DFT results

Crystal	Symmetry	Case	Theory	Remark	Result
excess Ru atom in non-crystalline La2O3	-	midgap Fermi level	r2SCAN+rVV10 on r2SCAN geometries	not checked against measurements; a learned potential made the glass	ground-state charge state 3 e
GaAs	F-43m	P on As's site at the Ga core of the Lomer edge dislocation, Burgers vector 1/2⟨110⟩, line along ⟨110⟩, glide plane (001), core structure: 5/7 ring, one defect per 16.0 Å of line	HSE06 on r2SCAN geometries	not checked against measurements; the crystal between the cell's cores is strongly sheared	thermodynamically stable defect charge state at the core, E_F at 47% of the band gap above the VBM 0.00 e; stable q (bulk site, E_F 47% of the way from VBM to CBM) 0.00 e
single Ag interstitial in amorphous SiO2 containing one OH group for every six Si atoms	-	midgap Fermi level	r2SCAN+rVV10 on r2SCAN geometries	not checked against measurements; the glass is a bond-switching model	ground-state charge state 1 e